Calculated properties

We ran DFT (PBE) on monoclinic Ge3HfN8SiSn in Pm, no. 6 and found that its ΔE_mix vs. Pm SnGe3Si2N8 and Pm SnGe3Hf2N8 is 31.87 meV per atom.